* Ce2CuRuSi2 [P-4m2], +1.5% biaxial strain in the (001) plane: r²SCAN density of states within about 0.2 eV of the Fermi level 1.396 states/eV per atom, spin polarisation near the Fermi level 59.24 %, largest spin moment on one atom 0.943 μB
* ZnZr₅ [P4/mmm]: PBEsol density of states within about 0.2 eV of the Fermi level 1.178 states/eV per atom, shear modulus (Hill average) 32.87 GPa, Young's modulus (Hill average) 88.86 GPa, elastic constant C11 143.8 GPa, elastic constant C12 57.95 GPa, elastic constant C13 93.25 GPa
* Cu₅La [F4̄3m]: PBEsol density of states within about 0.2 eV of the Fermi level 0.491 states/eV per atom, shear modulus (Hill average) 32.34 GPa, Young's modulus (Hill average) 88.64 GPa, elastic constant C11 159.2 GPa, elastic constant C12 91.61 GPa, elastic constant C44 31.39 GPa
* SrCuO2 [Cmcm], at 15 GPa: r²SCAN density of states within about 0.2 eV of the Fermi level 0.161 states/eV per atom
* ZrSi₂ [Cmcm]: TPSS (remark: doubtful: the k-mesh, or the interpolation on it, may be too coarse) density of states within about 0.2 eV of the Fermi level 0.239 states/eV per atom
* Y4Zn3Ga [R-3m], +1.2% uniaxial strain along [1-100]: PBEsol density of states within about 0.2 eV of the Fermi level 0.947 states/eV per atom, energy relative to the unstrained cell 0.933 meV/atom, uniaxial stress, positive in tension 1.196 GPa
* Al₃AuSc₂ [P3m1], on the lattice of Sc2AuGa3: PBEsol density of states within about 0.2 eV of the Fermi level 0.447 states/eV per atom
* Sn₈Ru [P6̄2m]: r²SCAN density of states within about 0.2 eV of the Fermi level 0.560 states/eV per atom
* PtAgCu2Al6 [P3m1]: HSE06 density of states within about 0.2 eV of the Fermi level 0.236 states/eV per atom
* Ru2Sb3 [R-3c]: v2-sregTM density of states within about 0.2 eV of the Fermi level 0.636 states/eV per atom
* ZnPd₂Ni₄Re [P4̄m2]: LDA density of states within about 0.2 eV of the Fermi level 0.792 states/eV per atom
* CdPb₂Te₃ [I4/mmm], on the lattice of Hg2CdTe3: r2SCAN+SOC density of states within about 0.2 eV of the Fermi level 0.141 states/eV per atom
* Co6PtPd [P4/mmm], +3.6% uniaxial strain along [110], other dimensions held: PBEsol+SOC density of states within about 0.2 eV of the Fermi level 1.175 states/eV per atom, largest spin moment on one atom 1.800 μB, largest orbital moment on one atom, in size 0.089 μB
* Mn5Ta [P-62m]: HSE06 density of states within about 0.2 eV of the Fermi level 0.272 states/eV per atom, spin polarisation near the Fermi level 46.55 %, largest spin moment on one atom 3.998 μB
* CuSi [Immm]: r²SCAN density of states within about 0.2 eV of the Fermi level 0.242 states/eV per atom, mean Fermi velocity 8.616 10⁵ m/s
* MoTa₇ [R3̄m], +1.2% uniaxial strain along [1-100]: SCAN+rVV10 density of states within about 0.2 eV of the Fermi level 1.124 states/eV per atom